[r2SCAN] V₅CP₂ [No. 55]: average Bader charge of V = 1.03 e, average Bader charge of C = -1.80 e, average Bader charge of P = -1.66 e
[r2SCAN] La₃Pt₂Si₄ [No. 12]: average Bader charge of La = 1.61 e, average Bader charge of Pt = -1.80 e, average Bader charge of Si = -0.31 e
[r2SCAN+rVV10] C₁₄H₂₈MnN₂O₁₂S₂ [No. 2]: average Bader charge of N = -1.16 e, average Bader charge of H = 0.32 e, average Bader charge of Mn = 1.62 e, average Bader charge of C = 0.01 e, average Bader charge of O = -1.38 e, average Bader charge of S = 4.06 e
[r2SCAN] YCu₆Ga₆ [No. 71]: average Bader charge of Y = 1.62 e, average Bader charge of Cu = -0.25 e, average Bader charge of Ga = -0.02 e